Calculated properties

AlGaSb2 (space group #115) was studied in PET-OMat-S (machine-learned potential), where its elastic tensor component C44 equals 37.54 GPa, its VRH Poisson's ratio equals 0.245, its vL (polycrystal) equals 4.321 km/s, its transverse elastic wave velocity in the polycrystal equals 2.511 km/s and its Debye temperature from elastic constants equals 266.6 K.
Within SevenNet-l3i5 (machine-learned potential), CdMg3O8Zn4 (space group #166) is found to have an elastic tensor component C44 of 48.53 GPa, a Γ-point frequency of the computational cell's topmost phonon branch of 559.3 1/cm, an energy relative to the composition-weighted average of MgZnO2 and CdZnO2 in their R-3m forms of 34.23 meV per atom, a VRH Poisson's ratio of 0.345, a vL (polycrystal) of 6.397 km/s and a transverse elastic wave velocity in the polycrystal of 3.110 km/s.